Computed values

Task: estimate the r2SCAN on PBEsol geometries result for C atoms randomly occupying interstitial sites in cubic rhodium aluminide (space group Pm-3m) (2.8 per 100 lattice sites) (remark: a cell changed shape, which a film might not allow).
Answer: density of states at the Fermi level 0.34 states/(eV atom)

Q: What does PBE0-D3(BJ) on r2SCAN+rVV10 geometries give for the reaction Si-O + HF → Si-F + H-O of one molecule with one Si-O bond in Si2N2O (amorphous) (at one 1.63 Å bond picked for a low transition state, with the attacked Si bonded to 3 O and 1 N, and the leaving O to 2 Si at an angle of 122° to the bond) (remark: a learned potential made the glass)?
A: The calculated gap of the cell at Γ (before the molecule comes) is 5.91 eV and the calculated gap of the cell at Γ (with the molecule beside it, before it reacts) is 5.92 eV.

Task: estimate the ωB97X-D3(BJ) result for gaseous SiH2Me2⁺ (doublet, cation of: dimethylsilane).
Answer: H-Si-H angle 116 degrees

Q: What does LDA on PBEsol geometries give for phosphorus atoms randomly occupying molybdenum lattice sites in cubic molybdenum (space group Im-3m) (12.0 per 100 lattice sites)?
A: The density of states at the Fermi level is 0.63 states/(eV atom).

Task: estimate the r2SCAN result for a water interstitial (H2O or 2 OH) in a-InGaZnO4 (low density, 4.75 g cm⁻³) (charge 0, as two hydroxyls, with O bonded to In at 2.08 Å, In at 2.10 Å, and O bonded to In at 2.03 Å) (remark: a learned potential made the glass).
Answer: highest harmonic wavenumber of the defect's atoms, with the host held 3819 cm-1 and mean Bader charge of that O -1.25 e

Q: What does r2SCAN give for an O atom (bonded to 2 Ga and 1 Zn at 1.80 to 1.92 Å) in amorphous indium gallium zinc oxide with an atomic ratio of In:Ga:Zn = 2:2:1 (defect-free, quenched sample 7) (remark: such values missed their lab check; a learned potential made the glass)?
A: The quadrupole coupling C_Q of ¹⁷O is 4.96 MHz and the field-gradient asymmetry η is 0.61.

Q: What does HSE06 on r2SCAN geometries give for an O atom (bonded to 3 In and 1 Zn at 1.98 to 2.38 Å) in non-crystalline In-Zn oxide of metal composition In:Zn = 1:1 (defect-free, quenched sample 2) (remark: such values missed their lab check; a learned potential made the glass)?
A: The quadrupole coupling C_Q of ¹⁷O is 3.23 MHz.

Q: What does LC-ωPBE-D3(BJ)/SMD//B3LYP-D4 with no outer waters give for the aqueous conversion of [Co(C3H5NO2S)(H2O)3] (octahedral, quartet, ligand bound by 1 amine N, 1 carboxyl O and 1 thiol S) to [Co(C3H5NO2S)(H2O)2] (trigonal bipyramidal, quartet, ligand bound by 1 amine N, 1 carboxyl O and 1 thiol S) (balanced by liquid water; ligand, in any protonation state: L-cysteinate) (remark: not checked against measurements)?
A: The standard Gibbs energy change at 25 °C is -2.1 kJ/mol.